{"compound": "Ti2Ag intermetallic", "space_group": "I4/mmm", "method": "PBE+rVV10L", "average DOS within approximately ±0.2 eV of the Fermi level [states/eV per atom]": 0.720, "mean Fermi velocity ⟨v_F⟩ [10⁵ m/s]": 3.341}
{"compound": "RhCu2 intermetallic", "space_group": "I4/mmm", "method": "DFT (PBE)", "average DOS within approximately ±0.2 eV of the Fermi level [states/eV per atom]": 1.077, "mean Fermi velocity ⟨v_F⟩ [10⁵ m/s]": 3.180}
{"compound": "WGeSi", "space_group": "I4mm", "method": "DFT (PBEsol)", "average DOS within approximately ±0.2 eV of the Fermi level [states/eV per atom]": 0.162, "mean Fermi velocity ⟨v_F⟩ [10⁵ m/s]": 4.936}
{"compound": "Ta2GeTe (010) surface", "space_group": "Imm2", "system": "5.4 Å thick film", "method": "DFT (PBEsol)", "average DOS within approximately ±0.2 eV of the Fermi level [states/eV per atom]": 0.745}